Simulation summary

Rb2ScSbTe4 in P2/m by DFT (PBEsol) => θ_D from elastic constants 189.1 K
HgGa4P4Se in R3m, No. 160 by DFT (PBEsol) => θ_D from elastic constants 330.1 K
CaAlGeO4F in C2/c, No. 15 by PBE0 => θ_D from elastic constants 602.3 K
Lu2SiGeO7 in Cm, No. 8 by r2SCAN meta-GGA => θ_D from elastic constants 433.2 K
SrLaCuSe3 (strontium lanthanum copper selenide) in P21/m, No. 11 by DFT (PBEsol) => θ_D from elastic constants 237.2 K
TaPd3 in Pmmn by DFT (PBEsol) => θ_D from elastic constants 331.1 K
AgAl4InSe8 (silver aluminum indium selenide) in P-42m, No. 111 by r2SCAN meta-GGA => θ_D from elastic constants 228.1 K
Cu2SiS2Se in Imm2, No. 44 by DFT (PBEsol) => θ_D from elastic constants 352.8 K
Pd4NiPt4 in I4/mmm by EAM (force field) => θ_D from elastic constants 282.7 K
BaAg3Sb2 (barium silver antimonide) in C2/m, No. 12 by DFT (PBEsol) => θ_D from elastic constants 183.1 K
Rb2InBiI6 (rubidium indium bismuth iodide) in R3, No. 146 by DFT (PBEsol) => θ_D from elastic constants 91.39 K
Sr2Cu in Pnma by DFT (PBEsol) => θ_D from elastic constants 170.0 K
Li2HPS4 in P1, No. 1 by PET-OMAD-S (machine-learned potential) => θ_D from elastic constants 299.9 K
SnGePb3Si3 in Cm, No. 8 by PET-OMAD-S (machine-learned potential) => θ_D from elastic constants 186.9 K
intermetallic NbPtPd4 in Cmmm, No. 65 by DFT (PBEsol) => θ_D from elastic constants 352.2 K
CaCuO2 (calcium copper oxide) in Cmmm, No. 65 by DFT (PBEsol) => θ_D from elastic constants 481.5 K